Q: What does r²SCAN give for a dilute O solute in Sc3Ti13C8 (space group R-3m)?
A: The heat of solution of O on C's site is -6.63 eV, the heat of solution of O on C's site at saturation is -0.08 eV and the change of volume by one atom of O on C's site is -3.1 Å³.

Task: estimate the r²SCAN result for MgB12H12 (magnesium dodecahydro-closo-dodecaborate) (space group R-3, no. 148).
Answer: net magnetic moment 0.00 μB per atom

Task: estimate the r²SCAN result for YAl2N3 (space group Cmc21).
Answer: shear modulus 82 GPa and Young's modulus 214 GPa

Task: estimate the r²SCAN result for YN (yttrium nitride) (space group P6_3/mmc, no. 194).
Answer: highest zone-centre line's slope with pressure 5.36 cm⁻¹ per GPa, highest zone-centre line's Grüneisen parameter 1.68, highest Raman-active line's slope with pressure 5.36 cm⁻¹ per GPa, least Grüneisen parameter of a zone-centre line above 50 cm⁻¹ 0.45, bulk modulus under hydrostatic pressure 137 GPa and highest vibration at Γ, without the longitudinal shift 438 cm⁻¹

Task: estimate the PBEsol, at the ground state's structure result for N-wollastonite (YSiO2N) (space group C2/c, no. 15).
Answer: estimated depth of Ce³⁺'s 5d level below the conduction band 0.59 eV

Q: What does BEEF-vdW against the same structure give for TiNiSi-type LaPtSn (compare: structure)?
A: The energy in BEEF-vdW above the lower structure in its try's report is 31 meV per atom.

Task: estimate the r²SCAN result for Nd5NSe4 (space group P2_1/m, no. 11).
Answer: formation energy -1.98 eV per atom

Task: estimate the r²SCAN result for LaAgBi10Ta4O28 (space group P1, no. 1).
Answer: formation energy -1.97 eV per atom